We ran LDA on Zn2SiSe4 (space group Fd-3m) and found that its mean atomic volume is 20 Å³/atom. When Pb3Hg2S5 (space group I4/mmm) is calculated with HISS+SOC (remark: doubtful), the conduction-band effective mass is 0.22 m_e. When CaAl2S4 (space group I422) (-0.8% uniaxial deformation along [100]) is calculated with r2SCAN, the mean atomic volume is 22 Å³/atom. We ran rigid-ion Morse (force field) on rutile GeO2 (space group P4_2/mnm) (uniaxial [100] strain of +1%, laterally clamped) and found that its strain energy Es is 1.249 meV per atom and its uniaxial stress σ (positive in tension) is 4.213 GPa. We ran rev-vdW-DF2 on Pd2Co3In3 (space group P-62m) (remark: doubtful: it includes the strain energy of another functional's geometry) and found that its enthalpy of formation is 0.1 eV/atom. We ran PBEsol on Zn3PrBi2 (space group P-3m1) (+2.4% biaxial strain parallel to (0001)) and found that its lattice parameter a is 5.034 angstrom, its lattice parameter c is 6.325 angstrom, its D_calc is 9.033 g cm⁻³, its average nearest-neighbor distance is 2.996 angstrom, its distance from zinc to the closest atom in its first coordination shell is 2.913 angstrom and its maximum distance from Zn to its first-shell neighbors is 3.405 angstrom. We ran HSE06 on Sc3In3SnSe8 (space group R-3m) (under an applied pressure of 4 GPa) and found that its DOS near EF (about ±0.4 eV) is 0.161 states/eV per atom. We ran r2SCAN+rVV10 on Ba2FeZnN (space group P4/mmm) (remark: not the ground state; doubtful) and found that its mean atomic volume is 23 Å³/atom. We ran PET-OMat-S (machine-learned potential) on Tl2LiAgBr2Cl2 (space group Pmm2) (remark: without LO-TO splitting) and found that its maximum zone-center phonon frequency (no LO-TO splitting) is 228 cm⁻¹. We ran HSE06 on BaTeCl (space group C2/m) and found that its calculated Eg is 2.4 eV. When Pd6Au5Ag (space group P2/m) is calculated with PBEsol (remark: doubtful: the average over energy may be far from the value at the Fermi level itself, and can even change the other way), the DOS near EF (about ±0.4 eV) is 0.835 states/eV per atom. We ran rev-vdW-DF2 on In2Se3 (space group R-3m) (lattice parameters set to In2S3 values) and found that its DOS near EF (about ±0.2 eV) is 0.156 states/eV per atom. When ZrNiGe4 (space group P4/mmm) (-1% biaxial strain in the (001) plane) is calculated with rMS-RPBEl, the DOS near EF (about ±0.2 eV) is 0.420 states/eV per atom. When CsHTe (space group P2_1/m) is calculated with vdW-DF2, the conduction-band effective mass is 0.35 m_e. When BaSrTl4Se4 (space group P2/m) is calculated with revM06, the calculated minimum direct band gap is 3.240 eV. We ran PBEsol on NbV4Co (space group F-43m) and found that its min. optical phonon freq. at Γ (imag. as negative) is 146.7 cm⁻¹.